First-principles data

Task: estimate the PBEsol result for CuNi2Si in I4/mmm.
Answer: average volume per atom 11 Å^3/atom

Q: What does PET-OMAD-S (machine-learned potential) give for YAu5 in P4/mmm?
A: The formation energy is -0.4 eV per atom.

Task: estimate the HSE06+D3(BJ) result for HfZrSe3Te in P3m1 (-1.5% uniaxial strain along [1-100]) (remark: without LO-TO splitting).
Answer: highest Γ-point phonon frequency 271 1/cm

Q: What does r2SCAN give for Al2Si2AsP in Cm?
A: The average volume per atom is 21 Å^3/atom.

Task: estimate the PBEsol result for ZnHg2Be2S5 in I-4m2 (remark: without LO-TO splitting).
Answer: highest Γ-point phonon frequency 563 1/cm

Task: estimate the r2SCAN result for ZnCa2SrBa in P4/mmm.
Answer: ρ_calc 2.732 g/cm^3, average nearest-neighbor distance 3.274 angstrom, lattice parameter a 6.000 angstrom, lattice parameter c 6.254 angstrom and average nearest-neighbor distance at the 6-coordinate Zn site 3.042 angstrom

Q: What does LDA give for GeSb4STe6 in P-3m1?
A: The computed band gap is 0.0 eV.

Q: What does r2SCAN give for Sn3ZnRu4La2 in P-4m2?
A: The average volume per atom is 21 Å^3/atom.

Q: What does r2SCAN give for CaIn2P2 in R-3m?
A: The ρ_calc is 4.428 g/cm^3, the average nearest-neighbor distance is 2.686 angstrom, the lattice parameter a is 4.054 angstrom, the lattice parameter c is 26.22 angstrom and the average nearest-neighbor distance at the 6-coordinate Ca site is 2.951 angstrom.

Task: estimate the GLLB-SC result for PbBaSr2S4 in P2/m.
Answer: m_h* (harmonic average over directions) 0.910 m_e

Q: What does mTASK give for aluminum monoxycarbide in P-4m2?
A: The average electron effective mass is 0.29 m_e.

Task: estimate the AM05 result for Al2Ga2Mg in I4/mmm.
Answer: computed band gap 0.0 eV

Task: estimate the rVV10 result for VCo3Al2 in P4/mmm.
Answer: total magnetic moment per atom 0.4 μB/atom

Q: What does PBEsol give for titanium monosulfide in P-6m2 (+2.25% shear deformation between [1-100] and [0001])?
A: The frequency of the lowest Γ-point optical mode (negative values denote imaginary frequencies) is 336.4 1/cm.

Task: estimate the HSE06 result for HfTiN2O in I4mm.
Answer: computed band gap 2.2 eV

Q: What does TASK give for HfTeH2 in I4mm?
A: The computed band gap is 1.2 eV.